Simulation summary

[HSE06 on r2SCAN geometries] amorphous InGaZnO4 cooled from the melt at 270 K/ps, O atom (bonded to 1 Ga and 2 Zn; 1.99 Å from the defect) at an O vacancy holding two H (charge +2; as one H on metal and a hydroxyl; the missing O was bonded to 2 In, 1 Ga and 1 Zn; nearest metals Ga at 1.7 Å, Zn at 2.2 Å, In at 2.3 Å, In at 2.3 Å and In at 3.7 Å) (remark: such values missed their lab check; a learned potential made the glass): ¹⁷O quadrupolar coupling constant C_Q = 4.64 MHz